Computed values

PBEsol ΔSCF on r²SCAN+rVV10 geometries predicts that a surface O atom (bonded to H and Ga, and to Zn of the adsorbate; level with the adsorbate-free surface's top heavy atom; one of 2 alike) beside the adsorbed product of the step O-ZnEt* + H2O → O-Zn(OH)* + C2H6 (earlier: ZnEt2 binds at O-H and loses Et as C2H6) on hydroxylated β-Ga2O3(010), with 5.8 terminal OH and 5.8 bridging OH per nm² (coverage 0.73 per nm²) (remark: its lab check passed, but had no case like this; the product may have lower forms) has an O 1s BE (vs. E_vac of the adsorbate-free surface, one-point calibration to experiment) of 537.24 eV and a ΔBE(O 1s) vs. the substrate peak of 1.47 eV.
rev-vdW-DF2 gives the reaction HCHO* → HCO* + H* on Mo(110) with 1.1 toluene per nm² preadsorbed (slab cell with a surface area of 1.75 nm²) (remark: not checked against measurements) a ΔE_r (each adsorbed species calculated separately) of -0.47 eV.